Computed values

We ran r2SCAN on a Zn atom (bonded to 5 O; to 4 O without the defect; 2.49 Å from the defect) at interstitial H (charge -1; as a hydroxyl; nearest metals Ga at 2.4 Å, Zn at 2.5 Å, Ga at 2.6 Å, Zn at 2.6 Å and Zn at 3.0 Å) in low-density non-crystalline InGaZnO4 (mass density 5.24 g/cm³) (remark: not checked against measurements; a learned potential made the glass; metals trap two of the electrons, and in HSE06 such forms are almost never as stable as charge +1; includes a lasting rearrangement of the glass; without the cell's charged background, about 0.2 eV higher per unit of positive charge; with the core hole its sign may differ) and found that its initial-state Zn 1s core-level shift (CLS) from the mean Zn binding energy in the defect-free film is -0.76 eV and its initial-state Zn 1s core-level shift (CLS) from the same atom's binding energy in the pristine structure is -0.70 eV.

We ran r2SCAN on a Zn atom (bonded to 4 O; 3.92 Å from the defect) at interstitial H (charge -1; as a hydroxyl; nearest metals In at 2.3 Å, In at 2.4 Å, In at 2.4 Å, In at 2.8 Å and In at 2.9 Å) in amorphous In-Ga-Zn-O (In:Ga:Zn = 3:1:2) (remark: not checked against measurements; a learned potential made the glass; it may ionize in a larger cell; metals trap two of the electrons, and in HSE06 such forms are almost never as stable as charge +1; without the cell's charged background, about 0.2 eV higher per unit of positive charge; with the core hole its sign may differ) and found that its initial-state Zn 1s core-level shift (CLS) from the mean Zn binding energy in the defect-free film is -0.17 eV and its initial-state Zn 1s core-level shift (CLS) from the same atom's binding energy in the pristine structure is -0.01 eV.

When a Zn atom (bonded to 4 O; 2.64 Å from the defect) at interstitial H (charge -1; as a hydroxyl; nearest metals Zn at 2.5 Å, In at 2.6 Å, Zn at 2.6 Å, Zn at 2.9 Å and Zn at 3.0 Å) in amorphous In-Ga-Zn-O (In:Ga:Zn = 1:1:2) is calculated with r2SCAN (remark: not checked against measurements; a learned potential made the glass; it may ionize in a larger cell; metals trap two of the electrons, and in HSE06 such forms are almost never as stable as charge +1; includes a lasting rearrangement of the glass; without the cell's charged background, about 0.2 eV higher per unit of positive charge; with the core hole its sign may differ), the initial-state Zn 1s core-level shift (CLS) from the mean Zn binding energy in the defect-free film is 0.14 eV and the initial-state Zn 1s core-level shift (CLS) from the same atom's binding energy in the pristine structure is 0.23 eV.